Computed values

When Mg2Ga (P-62m) is calculated with mBEEF (remark: doubtful: it includes the strain energy of another functional's geometry), the total energy with respect to the P-62c structure is -4.19 meV/atom.